First-principles data

zinc-blende AlAs (space group F-43m) was studied in GLLB-SC, where its mean electron mass equals 0.32 m_e. In experiments on AlAs (F-43m), the electron mass is 0.71 m_e (low temperature).